First-principles data

With r2SCAN meta-GGA, we obtain for monoclinic LaRh3As2 (space group No. 12) a Fermi-level DOS projected onto La 5d orbitals (per eV per La atom) of 0.22, a Fermi-level DOS projected onto La 4f orbitals (per eV per La atom) of 0.047, a Fermi-level DOS projected onto Rh 4d orbitals (per eV per Rh atom) of 0.42, a Fermi-level DOS projected onto As 4s orbitals (per eV per As atom) of 0.016 and a Fermi-level DOS projected onto As 4p orbitals (per eV per As atom) of 0.17.

With r2SCAN meta-GGA, we obtain for tetragonal ScGaSn2 (space group No. 123) a real part of the relative permittivity at 633 nm of -18 and an imaginary dielectric function ε_2(633 nm) of 26.

Calculations on monoclinic Co2Ir (space group No. 12) with r2SCAN meta-GGA yield an average atomic basin volume of cobalt from Bader analysis of 10.2 Å³ and an average atomic basin volume of iridium from Bader analysis of 16.6 Å³.

Calculations on Zr6PdAl2 (space group P-62m) with r2SCAN meta-GGA yield an average atomic basin volume of zirconium from Bader analysis of 18.9 Å³, an average atomic basin volume of palladium from Bader analysis of 25.4 Å³ and an average atomic basin volume of aluminum from Bader analysis of 24.6 Å³.